First-principles data

- Ag2AlGaGeO6 (space group No. 5): MACE-MPA-0 (machine-learned potential) Hill-averaged shear modulus G_H 43.09 GPa, E_Hill 114.7 GPa, Poisson's ratio (Voigt–Reuss–Hill average) 0.331, isotropic aggregate V_P 5.501 km s⁻¹, S-wave velocity of the polycrystalline material 2.766 km s⁻¹, Debye temperature derived from elastic moduli 393.8 K
- lithium lanthanum tantalum oxide (LiLa2TaO6) (space group No. 14): PBEsol Hill-averaged shear modulus G_H 55.45 GPa, E_Hill 141.0 GPa, Poisson's ratio (Voigt–Reuss–Hill average) 0.272, isotropic aggregate V_P 4.907 km s⁻¹, S-wave velocity of the polycrystalline material 2.748 km s⁻¹
- Nb-Mo-Pt compound Nb2MoPt (space group No. 123): PET-MAD-S 1.6 (machine-learned potential) Hill-averaged shear modulus G_H 60.80 GPa, E_Hill 164.4 GPa, elastic stiffness c11 268.3 GPa, elastic stiffness c12 140.3 GPa, elastic stiffness c13 145.4 GPa, elastic stiffness c33 272.0 GPa
- calcium mercury oxide (Ca3HgO) (space group No. 221): LDA (remark: doubtful) Hill-averaged shear modulus G_H 35.59 GPa, E_Hill 88.81 GPa, elastic stiffness c11 92.20 GPa, elastic stiffness c12 41.92 GPa, Poisson's ratio (Voigt–Reuss–Hill average) 0.248, isotropic aggregate V_P 4.481 km s⁻¹